DFT results

At the HSE06 (partly with r²SCAN force constants) + T-matrix and Boltzmann transport level, Ga-site Pd (PdGa) in wurtzite GaN in P6₃mc, no. 186 (charge q = 0, 2S = 3, n_def = 1×10²⁰ cm⁻³) (remark: the same calculation in r2SCAN missed its lab check; leaves out scattering by the defect's spin or reorientation) shows an average phonon-defect scattering rate at 1 THz due to force-constant changes only of 0.028 ns⁻¹, an average phonon-defect scattering rate at 1.5 THz due to force-constant changes only of 0.16 ns⁻¹, an average phonon-defect scattering rate at 2 THz due to force-constant changes only of 0.60 ns⁻¹, an average phonon-defect scattering rate at 3 THz due to force-constant changes only of 6.9 ns⁻¹, an average phonon-defect scattering rate at 4 THz due to force-constant changes only of 79 ns⁻¹ and an average phonon-defect scattering rate at 6 THz due to force-constant changes only of 39 ns⁻¹.
At the r²SCAN+rVV10//rev-vdW-DF2 level, the reaction CH3CCH* → CH3CC* + H* on Al/Cu-terminated θ-CuAl2(101) (remark: not checked against measurements) shows a ΔE_rxn (species adsorbed separately) of 0.60 eV.
According to LAK on r²SCAN geometries, W-doped InGaZnO₄ (R3m, 6.25% of Zn sites, 7.7×10²⁰ cm⁻³) (Ga and Zn in separate layers, periodic neutral dopants, undoped r2SCAN lattice, site symmetry 3m, no SOC) (remark: the same calculation in HSE06 missed its lab check) has a cc component of the optical mass tensor for undoped host bands rigidly filled to the same electron density of 0.604 m_e and a m_opt,⊥c (undoped host, RBA, matched electron concentration) of 0.456 m_e.
At the ωB97M-V/C-PCM//B3LYP-D4 level, the aqueous wet-etch step in which water, with help from NH₃, breaks the Si-O bond of the low-k OSG model Si(CH₃)(OH)₂-OSi(OH)₃ (3 additional explicit water molecules, 1 M etchant, associative mechanism) (remark: this method missed its lab check) shows a Gibbs energy of activation at 25 °C taken as the largest increase from the reactants or any preceding minimum of 79.2 kJ/mol and a log10 of the pseudo-first-order Eyring rate constant per bond in s⁻¹ at 25 °C and 1 mol/L etchant of -1.1.
At the DD-r²SCAN level, Al-site Fe (FeAl) in wurtzite AlN (total magnetic moment 4 μB for q = +1 and 5 μB for q = 0) (remark: such values missed their lab check) shows a vertical optical emission energy, conduction band to defect, charge +1 before capture of 5.32 eV, a vertical photoionisation energy for electron release from charge state 0 of 6.51 eV, a vertical photoluminescence energy for hole capture at charge 0 of 0.14 eV and an E_opt (vertical), hole photoionization to the valence band from charge +1 of 1.33 eV.
According to HSE, substitutional Cl at the O site in a-InGaZnO with In:Ga:Zn = 10:1:1 (site: O, original coordination: 4 In (2.15, 2.15, 2.21, 2.21 Å)) (remark: a learned potential made the glass; not checked against measurements; one site in one model) has a Fermi level, counted upwards from the conduction band minimum, at which the ion takes two electrons and parts into a neutral O vacancy and a distant ion (charge +1) of -0.07 eV.
According to HSE06 on r²SCAN+rVV10 geometries, the tetragonal (P42/nmc) phase of Hf₀.₅Zr₀.₅O₂ doped with Sc on 12.5% of cation sites, with 3.12% of the O sites vacant for charge compensation (epitaxially strained to the (111) plane of the polar phase at +2% biaxial strain, in its own lowest-energy orientation, single Hf₁₄Zr₁₄Sc₄O₆₂ SQS) (remark: the same calculation in r2SCAN+rVV10 missed its lab check; the polar phase is strongly distorted; the tetragonal cell is distorted, and is tetragonal only on average) has a ΔE vs. polar Pca21 film of -13.4 meV per formula unit.
According to HISS + transition-state theory with a kT/h prefactor, O-vacancy defect near the interface of an amorphous HfO₂ film on amorphous SiO₂ (1.4 Å into the amorphous SiO2 from interface 2, total charge +1, reaction: H in the O vacancy → the vacancy + H on a nearby anion) (remark: one path at one site in one model; an end point may not be fully relaxed; may include a change elsewhere in the stack; more than one step, with one saddle converged; not checked against measurements) has a base-10 logarithm of the reverse rate constant (s⁻¹) including zero-point energy at 125 °C of -15.4 and a base-10 logarithm of the reverse rate constant (s⁻¹) including zero-point energy at 400 °C of -3.6.